| crystal | system | theory | remark | RMS field spread σB of the whole In, Ga and H EPR hyperfine pattern about its center of gravity [mT] | standard deviation σ of the entire In, Ga and H hyperfine pattern in ESR after removing the nucleus with the largest contribution [mT] | spin participation number divided by the number of atoms in the cell (N ≈ 170) |
|---|---|---|---|---|---|---|
| InGaZnO4 in the amorphous phase | O vacancy (charge +1; the missing O was bonded to 1 In and 3 Zn; nearest metals Zn at 2.0 Å, In at 2.1 Å, Zn at 2.2 Å, Zn at 2.5 Å and Zn at 3.4 Å) | r2SCAN | not checked against measurements; a learned potential made the glass; it may ionize in a larger cell; this form is never the stable one in HSE06 | 287.5 | 26.2 | 0.066 |